Formula & System & Functional & Remark & Result \\
\hline
gas-phase abstraction Ru(cymene)(chd) + H → Ru(cyclo[C(CH(CH2)(CH3))CHCHC(CH3)CHCH])(chd) + H2 & chd: 1,3-cyclohexadiene, cymene: p-cymene & ωB97M-V//ωB97X-D3(BJ) & this method missed its lab check on activation energies & activation enthalpy ΔH‡ at 298 K for the doublet pathway from isolated reactants 38.6 kJ/mol \\
amorphous HfO2 with 6.7 OH per nm² & surface O atom (bonded to 2 Hf, and to C of the adsorbate; 1.8 Å below the adsorbate-free surface's top heavy atom) beside reacted CH2 (turned into CH3 (with H from the slab, on O)), coverage 0.84 per nm² & r²SCAN ΔSCF on r²SCAN+rVV10 geometries & its lab check passed, but had no case like this; one small patch, and a learned potential made the glass; other products may be lower & O 1s XPS binding energy referred to the vacuum level of the surface before adsorption and calibrated to a single measured peak 535.91 eV; O 1s chemical shift referenced to the substrate's own O 1s line 1.56 eV; O 1s CLS in the initial-state approximation, relative to the substrate peak 0.83 eV; O 1s XPS shift due to final-state effects, measured from the substrate's own peak 0.73 eV \\